Within optB86b-vdW on r2SCAN geometries, vacancy-mediated Zn diffusion on the N sublattice in AlTiN₂ (#141) (an ordered alloy) (remark: not checked against measurements) is found to have a solute-vacancy binding energy (positive if they attract) of 0.83 eV.
Within optB86b-vdW on r2SCAN geometries, Ta migration by the vacancy mechanism in WSi2 (I4/mmm) (on W's site, paired with a vacancy of W) (remark: not checked against measurements; may not be converged with the cell's size; a structure wasn't relaxed in its final electronic state) is found to have a solute-vacancy binding energy (positive if they attract) of 0.02 eV.
Ag diffusion via vacancies in TiC (titanium carbide) (#225) (on Ti's site, paired with a vacancy of Ti) was studied in optB86b-vdW on r2SCAN geometries (remark: not checked against measurements), where its solute-vacancy binding energy (positive if they attract) equals 2.32 eV.
Within PBEsol on r2SCAN geometries, Al migration by the vacancy mechanism in RuTi (Pm-3m) (on Ti's site, paired with a vacancy of Ti) (remark: not checked against measurements) is found to have a solute-vacancy binding energy (positive if they attract) of -0.21 eV.
Au diffusion via vacancies in Ti₂N (dititanium nitride) (#136) (on Ti's site, paired with a vacancy of Ti) was studied in optB86b-vdW on r2SCAN geometries (remark: not checked against measurements; the host rearranges differently round the pair and the lone vacancy), where its solute-vacancy binding energy (positive if they attract) equals 1.56 eV.
Within optB86b-vdW on r2SCAN geometries, W diffusion via vacancies in TiN (titanium nitride) (#225) (on Ti's site, paired with a vacancy of Ti) (remark: not checked against measurements) is found to have a solute-vacancy binding energy (positive if they attract) of 0.24 eV.
Within r²SCAN, Co diffusion via vacancies in TaC (tantalum carbide) (#225) (on Ta's site, paired with a vacancy of Ta) (remark: not checked against measurements) is found to have a solute-vacancy binding energy (positive if they attract) of -0.08 eV.
Within optB86b-vdW on r2SCAN geometries, Ru migration by the vacancy mechanism in Nb4N3 (I4/mmm) (on Nb's site, paired with a vacancy of Nb) (remark: not checked against measurements) is found to have a solute-vacancy binding energy (positive if they attract) of 0.10 eV.
Within r²SCAN, Ni diffusion via vacancies in TaSi₂ (tantalum disilicide) (#180) (on Si's site, paired with a vacancy of Si) (remark: not checked against measurements) is found to have a solute-vacancy binding energy (positive if they attract) of -0.14 eV.
Within RPBE on r2SCAN geometries, Mn diffusion via vacancies in Mo₂N (dimolybdenum nitride) (#141) (on Mo's site, paired with a vacancy of Mo) (remark: not checked against measurements; the host's order may not be its lowest; the perfect host can distort, which makes this less sure; the ideal crystal is unstable in this method; may not be converged with the cell's size) is found to have a solute-vacancy binding energy (positive if they attract) of -0.21 eV.
Within PBEsol on r2SCAN geometries, Li diffusion via vacancies in Ta₂N (ditantalum nitride) (#162) (on Ta's site, paired with a vacancy of Ta) (remark: not checked against measurements) is found to have a solute-vacancy binding energy (positive if they attract) of 0.26 eV.
Ru diffusion via vacancies in AlTi₂N (#194) (on Al's site, paired with a vacancy of Al) was studied in RPBE on r2SCAN geometries (remark: not checked against measurements), where its solute-vacancy binding energy (positive if they attract) equals -0.01 eV.